r²SCAN gives Ga11AlSi36C36N12 (space group Cm, No. 8) a formation energy of -0.41 eV/atom.

the study of a defect in HSE06 (with r2SCAN's lattice and size correction) gives a Cl_O center in orthorhombic Y2Mo3O12 (space group Pbcn, No. 60) a defect's donor level by HSE06, below the conduction-band bottom of 1.69 eV, a defect's acceptor level by HSE06, above the valence-band top of 5.53 eV and a defect's deepest level by HSE06, from the nearer band edge of 1.69 eV.

HSE06 predicts that NaBiF6 (space group R-3) has a calculated band gap of 5.31 eV.

the study of a defect (r2SCAN+rVV10, against HSE06's band edges) predicts that interstitial Cl in wurtzite InP (space group P63mc) has a defect's formation energy in mid-gap, under the growth that favours it of 2.40 eV and an interstitial's formation energy in mid-gap, from its element of 0.68 eV.

r2SCAN+rVV10 gives Sr3MgTe4 (space group P4/mmm, No. 123) a shear modulus of 24 GPa and a Young's modulus of 59 GPa.

r²SCAN predicts that Ti5Pd (space group Cmmm) has a volume of 16.6 Å³/atom.

PBEsol predicts that a neutral Sn vacancy in Sr3AgSn3 (space group C2/m) has a change of the net moment by a vacancy of 0.00 μB.

r2SCAN+rVV10 predicts that Cs3Bi7Se12 (space group Cm, No. 8) has a density of 6.43 g/cm³, an energy above competing phases of 3 meV/atom and a cohesive energy of 3.12 eV/atom.